Simulation summary

crystal & symmetry & system & functional & remark & result \\
\hline
HfTaGaC & P-3m1 & point defect In_Ga, substitution level 1/8 & PET-OMat-S (machine-learned potential) & - & energy of substitution 0.6 eV \\
Sc4HfAl2(10-11) slab & R-3m & 8.2 Å thick film & DFT-HSE06 & - & calculated band gap 0.0 eV \\
Fe3O4 & Fd-3m & point defect Br_Fe (4-fold site), substitution level 1/12 & HISS & - & total spin moment per cell 29 Bohr magnetons; maximum local spin moment 4.128 Bohr magnetons \\
K3Cu2O4 & Cmcm & neutral point defect H_i, vs. pure elements, 36 atoms/cell & r2SCAN+D3(BJ) & doubtful: it includes the strain energy of another functional's geometry & formation energy -0.3 eV \\